First-principles data

We ran r2SCAN+rVV10 on a C atom (in C8H10O2Ru; bonded to O and Ru, and to 3 Mo of the surface) of reacted tricarbonyl(2,3-dimethylbutadiene)ruthenium (split into C8H10O2Ru (on Mo and O) and CO (on Mo)) on Mo(110)-(2×1) with 0.5 ML of O in threefold hollow sites (surface coverage 0.89 nm⁻²) (remark: other products may be lower) and found that its C–O bond length is 1.26 Å, its C–Ru bond length is 2.02 Å, its min. C-Mo bond length (to surface) is 2.05 Å, its longest C–Mo bond length to the surface is 2.55 Å and its vertical offset Δz from the highest non-H atom of the pre-adsorption surface is 0.5 Å.
We ran r2SCAN+rVV10 on a C atom (bonded to O and S, and to 2 Ni of the surface) of intact adsorbed COS on clean NiAl(110) (surface coverage 1.08 nm⁻²) (remark: at best metastable, as a reacted form is lower) and found that its C–O bond length is 1.30 Å, its C–S bond length is 1.78 Å, its min. C-Ni bond length (to surface) is 1.89 Å, its longest C–Ni bond length to the surface is 2.30 Å and its vertical offset Δz from the highest non-H atom of the pre-adsorption surface is 1.3 Å.
When C on O's site next to Mg on Hf's site in monoclinic HfO2 (space group P21/c) (charge -2, at a 3-fold site of O, C1 symmetry) is calculated with HSE06 at r2SCAN's lattice, the C–O bond length at the defect is 1.561 Å.
We ran r2SCAN+rVV10 on a C atom (in C8H10O2Ru; bonded to O and Ru; one of 2 alike) of the adsorbed product of the step Ru(dmbd)(CO)3 → Ru(dmbd)(CO)2* + CO* (dmbd = 2,3-dimethylbutadiene) on bare Al(111) slab (surface coverage 0.91 nm⁻²) (remark: the product may have lower forms) and found that its C–O bond length is 1.16 Å, its C–Ru bond length is 1.89 Å and its vertical offset Δz from the highest non-H atom of the pre-adsorption surface is 2.7 Å.
When a C atom (in C2H3O; bonded to O and C, and to 3 Ta of the surface) of reacted acetic acid (split into C2H3O (on Ta) and OH (on Ta)) on bare Ta(110) (coverage 0.81 per nm²) is calculated with r2SCAN+rVV10 (remark: other products may be lower), the C–O bond length is 1.47 Å, the interatomic distance between bonded C atoms is 1.50 Å, the min. C-Ta bond length (to surface) is 2.26 Å, the longest C–Ta bond length to the surface is 2.30 Å and the vertical offset Δz from the highest non-H atom of the pre-adsorption surface is 1.5 Å.
We ran r2SCAN+rVV10 on a C atom (in C6MoO6; bonded to O and Mo; 2.2 Å above the adsorbate-free surface's top heavy atom; one of 4 alike) of reacted Mo(CO)6 (turned into C6H2MoNO6 (with NH2 from the slab, on Si)) on amorphous Si₃N₄ with NH₂ and NH surface densities of 4.3 and 4.3 nm⁻², respectively (surface coverage 0.86 nm⁻²) (remark: one small patch, and a learned potential made the glass; the surface is metastable, as it has a lower form; other products may be lower) and found that its C–O bond length is 1.15 Å and its C–Mo bond length is 2.04 Å.
We ran r2SCAN+rVV10 on a C atom (bonded to O and W, and to O of the surface) of intact adsorbed W(CO)6 on bare, unpassivated amorphous InGaZnO₄ (surface coverage 0.86 nm⁻²) (remark: one small patch, and a learned potential made the glass; a bond of the surface opens) and found that its C–O bond length is 1.26 Å, its C–W bond length is 2.28 Å, its r(C_ads–O_surf) is 1.31 Å and its vertical offset Δz from the highest non-H atom of the pre-adsorption surface is 0.2 Å.
We ran r2SCAN+rVV10 on a C atom (bonded to O and 2 C, and to O of the surface) of intact adsorbed acetylacetone (enol) on pristine monoclinic ZrO₂(-111) (surface coverage 0.75 nm⁻²) (remark: at best metastable, as a reacted form is lower) and found that its C–O bond length is 1.47 Å, its length of the shortest carbon–carbon bond is 1.50 Å, its largest bond length d(C–C) is 1.51 Å, its r(C_ads–O_surf) is 1.41 Å and its vertical offset Δz from the highest non-H atom of the pre-adsorption surface is 1.4 Å.
We ran r2SCAN+rVV10 on a C atom (bonded to O and 2 C, and to W of the surface) of intact adsorbed acetone on bare W(110) slab (surface coverage 0.88 nm⁻²) and found that its C–O bond length is 1.50 Å, its length of the shortest carbon–carbon bond is 1.50 Å, its largest bond length d(C–C) is 1.51 Å, its r(C_ads–W_surf) is 2.17 Å and its vertical offset Δz from the highest non-H atom of the pre-adsorption surface is 2.2 Å.
We ran r2SCAN+rVV10 on a C atom (bonded to O and Co; one of 3 alike) of gaseous tricarbonyl(nitrosyl)cobalt (Co(CO)3(NO)) (single molecule in vacuum) and found that its C–O bond length is 1.14 Å and its C–Co bond length is 1.78 Å.
We ran r2SCAN+rVV10 on a C atom (in C8H10O2Ru; bonded to O and Ru, and to 3 Co of the surface; one of 2 alike) of the adsorbed product of the step Ru(dmbd)(CO)3 → Ru(dmbd)(CO)2* + CO* (dmbd = 2,3-dimethylbutadiene) on bare Co(0001) slab (surface coverage 1.19 nm⁻²) (remark: the product may have lower forms) and found that its C–O bond length is 1.23 Å, its C–Ru bond length is 1.98 Å, its min. C-Co bond length (to surface) is 2.03 Å, its longest C–Co bond length to the surface is 2.15 Å and its vertical offset Δz from the highest non-H atom of the pre-adsorption surface is 1.6 Å.
When a C atom (in CHNO; bonded to O and N, and to O of the surface) of reacted HNCO (turned into CH2NO2 (with OH from the slab, on Si)) on (101) face of alpha-cristobalite SiO₂ carrying 4.9 hydroxyls per square nanometre as single silanols (surface coverage 0.61 nm⁻²) is calculated with r2SCAN+rVV10 (remark: other products may be lower), the C–O bond length is 1.23 Å, the C–N bond length is 1.36 Å, the r(C_ads–O_surf) is 1.33 Å and the vertical offset Δz from the highest non-H atom of the pre-adsorption surface is 0.6 Å.
We ran r2SCAN+rVV10 on a C atom (in C4O4W; bonded to O and W; one of 3 alike) of reacted W(CO)6 (split into C4O4W (on Ir and O) and 2 × CO (on Ir)) on 0.25 ML O(fcc)/Ir(111)-(2×2) (surface coverage 0.98 nm⁻²) (remark: other products may be lower) and found that its C–O bond length is 1.14 Å, its C–W bond length is 2.00 Å and its vertical offset Δz from the highest non-H atom of the pre-adsorption surface is 2.1 Å.
We ran r2SCAN on an O vacancy neighboring a C-on-O substitution in beta-Ga₂O₃ (space group C2/m) (charge state +2, on 3-fold and 4-fold coordinated O sites, C1 symmetry) (remark: the structure may be metastable in r2SCAN) and found that its C–O bond length at the defect is 1.575 Å and its net μ_spin is 0 Bohr magnetons.
We ran r2SCAN+rVV10 on a C atom (in CO; bonded to O, and to Si and Ge of the surface) of reacted CO (inserted into a surface Ge-Si bond) on hydrogen-passivated Si₀.₅Ge₀.₅(100)-2×1 surface (one H on each dimer atom) (surface coverage 0.82 nm⁻²) (remark: one random arrangement of the alloy; other products may be lower) and found that its C–O bond length is 1.20 Å, its r(C_ads–Si_surf) is 1.95 Å, its r(C_ads–Ge_surf) is 2.06 Å and its vertical offset Δz from the highest non-H atom of the pre-adsorption surface is 1.1 Å.
When a C atom (in CO; bonded to O, and to Ru of the surface) of reacted CoCp(CO)2 (split into C6H5CoO (on Ru) and CO (on Ru)) on bare Ru(0001) (coverage 0.99 per nm²) is calculated with r2SCAN+rVV10 (remark: other products may be lower), the C–O bond length is 1.16 Å, the r(C_ads–Ru_surf) is 1.86 Å and the vertical offset Δz from the highest non-H atom of the pre-adsorption surface is 2.0 Å.